At the MS2 level, a nanosheet of ZrSSe (remark: doubtful) shows an electron affinity (EA) of 5.09 eV.

According to HSE06@PBE, a nanosheet of GeSb2Se4 (remark: doubtful) has an electron affinity (EA) of 4.53 eV.

According to LAK, a sheet of MoS2 (+1% biaxial strain in its plane) has an electron affinity (EA) of 4.71 eV.

At the LAK level, a sheet of SbI3 shows an electron affinity (EA) of 3.84 eV.

At the HSE06 level, a nanosheet of BiSb3Te6 shows an electron affinity (EA) of 4.19 eV.

According to HSE06, a nanosheet of germanium(II) oxide has an electron affinity (EA) of 2.22 eV.

According to r2SCAN, a nanosheet of Cr4S3OBr4 (+2% in-plane biaxial strain) (remark: doubtful) has an electron affinity (EA) of 5.48 eV.

At the PBE level, a nanosheet of CrFeBr6 (+0.8% in-plane biaxial strain) (remark: not the ground state) shows an electron affinity (EA) of 6.10 eV.

At the PBE0@PBE level, a nanosheet of gallium(II) sulfide (+1.5% in-plane biaxial strain) shows an electron affinity (EA) of 3.42 eV.

According to HSEsol, a sheet of Bi2Te3 has an electron affinity (EA) of 4.60 eV.

At the PBEsol level, a nanosheet of SbInSeTe2 (remark: doubtful) shows an electron affinity (EA) of 4.32 eV.

At the HSE06@PBE level, a nanosheet of Bi5SbSe9 shows an electron affinity (EA) of 4.90 eV.

According to LDA, a nanosheet of gallium(II) telluride (+3% in-plane biaxial strain) has an electron affinity (EA) of 4.16 eV.

According to PBE+D3, a nanosheet of gallium(II) selenide (in-plane uniaxial ε = +1.5%, ⊥ shortest lattice translation) has an electron affinity (EA) of 4.06 eV.

At the PBE+D3 level, a nanosheet of indium monosulfide (+0.8% in-plane biaxial strain) shows an electron affinity (EA) of 4.51 eV.

According to LAK, a nanosheet of tungsten sulfoselenide (uniaxial strain of +2.25% parallel to the shortest primitive vector) (remark: doubtful) has an electron affinity (EA) of 3.70 eV.

At the PBEsol level, a nanosheet of GeBiSbTe4 (remark: doubtful) shows an electron affinity (EA) of 4.78 eV.

According to revPBE, a nanosheet of indium(I) iodide has an electron affinity (EA) of 2.63 eV.

At the PBEsol level, a nanosheet of zirconium nitride chloride (in-plane uniaxial ε = +1.5%, ⊥ shortest lattice translation) shows an electron affinity (EA) of 4.78 eV.

At the PBE+D3(BJ) level, a sheet of BiSbTe3 (-3% biaxial strain in its plane) shows an electron affinity (EA) of 3.80 eV.

According to LDA, a nanosheet of Ge4P2BrCl (in-plane uniaxial ε = +3%, ⊥ shortest lattice translation) (remark: doubtful) has an electron affinity (EA) of 4.49 eV.

At the PBE+SOC level, a sheet of HfZrS4 (+2% uniaxial strain in its plane, at right angles to a shortest lattice vector) shows an electron affinity (EA) of 5.21 eV.

At the PBE level, a nanosheet of VAsBr (remark: doubtful: the smearing may have much effect on the result) shows an electron affinity (EA) of 3.90 eV.

According to HSEsol, a sheet of TiSe2 has an electron affinity (EA) of 5.41 eV.

According to r2SCAN, a nanosheet of indium monotelluride has an electron affinity (EA) of 3.76 eV.

According to LDA, a sheet of BiAsSe2Te (-2% biaxial strain in its plane) (remark: doubtful) has an electron affinity (EA) of 5.01 eV.

At the PBEsol level, a sheet of Ga2TeSe (+1% biaxial strain in its plane) (remark: doubtful) shows an electron affinity (EA) of 4.32 eV.

According to revPBE+D3(BJ), a nanosheet of boron antimonide has an electron affinity (EA) of 4.17 eV.

At the HSEsol level, a nanosheet of bismuth sulfide bromide (+1.5% in-plane biaxial strain) shows an electron affinity (EA) of 5.22 eV.

According to PBE, a nanosheet of thallous iodide has an electron affinity (EA) of 2.62 eV.

At the HSE06@PBE level, a nanosheet of MoW3S2Se6 (+2% in-plane biaxial strain) (remark: doubtful) shows an electron affinity (EA) of 3.73 eV.

According to HSE03, a nanosheet of InGaTe2 (remark: doubtful) has an electron affinity (EA) of 3.99 eV.